First-principles data

| compound | symmetry | system | theory | remark | e²qQ/h (⁹¹Zr) [MHz] |
|---|---|---|---|---|---|
| HfZrO4 | Pc | Al on Hf's site next to interstitial H, polar orthorhombic phase, Hf and Zr in alternate (001) planes, charge -1, spin 1/2, about C1 symmetry, nucleus: Zr with 7 O at 2.06 to 2.48 Å, with the most spin | DD-PBE0 on HSE06 geometries | not checked against measurements; this charge is never the stable one | 45.8 |
| monoclinic zirconium dioxide | No. 14 | fluorine interstitial next to zirconium-site germanium, charge 0, spin 1/2, about C1 symmetry, nucleus: Zr with 7 O at 2.08 to 2.36 Å and 1 F at 2.15 Å, 2.21 Å from the atom with the most spin | r²SCAN on HSE06 geometries | a lower, rearranged state exists; the sign means little, as η is near 1 | -26.8 |
| aluminum nitride | - | aluminum-site zirconium next to aluminum-site beryllium, charge +1, spin 1/2, about C1 symmetry, nucleus: Zr with 5 N at 2.02 to 2.90 Å, part of the defect, 3.79 Å from the atom with the most spin | DD-PBE0 on HSE06 geometries | the sign means little, as η is near 1 | 17.0 |